Task: estimate the WC result for Pb4Si4Ge3C5 (Imm2) (remark: doubtful: it includes the strain energy of another functional's geometry).
Answer: energy of mixing from PbSiGe2 and PbSiC2 in the Amm2 structure 40.04 meV/atom